[RPBE on rescaled PBEsol geometries] cubic Cu [Fm3̄m], [011]-oriented step edge on the (100) face, not reconstructed, height of one monolayer (remark: not checked against measurements; fitted to a few narrow terraces): A in the step energy per length β(w) = β0 + A/w² (w = terrace width) = 111 meV Å